| Crystal | Symmetry | Functional | Remark | Formation energy referenced to the Immm phases of Zr$_{2}$VN$_{3}$ and Zr$_{2}$WN$_{3}$ [meV/atom] |
|---|---|---|---|---|
| Zr4VWN6 | C2/m | LDA+SOC | not the ground state; doubtful: it includes the strain energy of another functional's geometry | -10.07 |